- Sc-Rh-Al-Sn compound Sc3RhAl3Sn2 [P-62m]: SevenNet-0 (machine-learned potential) elastic constant C44 24.67 GPa, Poisson's ratio (Hill average) 0.378, longitudinal speed of sound in a polycrystal 4.258 km/s, transverse speed of sound in a polycrystal 1.888 km/s, elastic Debye temperature 234.4 K
- silver rhodium chloride Ag2RhCl6 [R-3], neutral point defect v_Cl, 36 atoms per supercell, pure elements as reference: r²SCAN+D3(BJ) formation energy 1.5 eV
- Ba-Mg-Bi compound Ba2MgBi2 [Cmc2_1], (100) surface, thickness t = 5.0 Å: HSE06 calculated smallest direct gap 1.383 eV
- Fe2Si8As3P5 [P1]: r2SCAN median energy of the optical transitions 4.030 eV